Computed values

According to RPBE//rev-vdW-DF2, the reaction Mo(cyclo[CCHCHCHCHCH])* → Mo* + cyclo[CCHCHCHCHCH]* on Mo(321) precovered with 7.2 C per nm² (1.11 nm² cell) (remark: this method puts whole depositions too far uphill; the surface itself rearranges; the layer rearranges into a higher form than its reference, and a lower one may exist) has a reaction energy with each species adsorbed separately of 0.13 eV.
At the r²SCAN on r²SCAN+rVV10 geometries level, the reaction La-O + HCl → La-Cl + H-O of one molecule with one La-O bond in a-La2O3 (lowest located in a site search for this bond type) (remark: the same calculation in r2SCAN+rVV10 missed its lab check on reaction energies; a learned potential made the glass; the search is unsure in glasses with a metal; the attacked bond doesn't fully break) shows an overall reaction energy from the free gas molecule and guest-free glass to the product (negative if downhill) of -2.55 eV.
According to RPBE//rev-vdW-DF2, Al(C2H5)3Cl* → Al(C2H5)2Cl* + C2H5* on the Al/Cu-terminated θ-CuAl2(101) surface (remark: this method puts whole depositions too far uphill) has a reaction energy with each species adsorbed separately of -0.71 eV.
At the rev-vdW-DF2 level, the step TiBr4* + SiI3* → TiBr3* + SiBrI3* on the Si-terminated (021) facet of C49-TiSi2 (axes a < c < b) (remark: this method puts whole depositions too far uphill; an adsorbed state has a lower form, perhaps behind a barrier; the surface itself rearranges; an adsorbate has partly split) shows a reaction energy with each species adsorbed separately of 0.26 eV.